GaAs [F-43m], ordered alloy with Mn on 1 of 8 Ga sites, neutral Ga7MnAs8 cell of symmetry F-43m, in tension along [111], other stresses relaxed by r²SCAN → interatomic distance of the most elongated Ga-As neighbor pair at 0% strain in tension 2.463 Å, interatomic distance of the most elongated Ga-As neighbor pair at 1% strain in tension 2.478 Å, interatomic distance of the most elongated Ga-As neighbor pair at 2.5% strain in tension 2.500 Å, interatomic distance of the most elongated Ga-As neighbor pair at 5% strain in tension 2.541 Å, interatomic distance of the most elongated Ga-As neighbor pair at 7.5% strain in tension 2.590 Å, interatomic distance of the most elongated Ga-As neighbor pair at 10% strain in tension 2.649 Å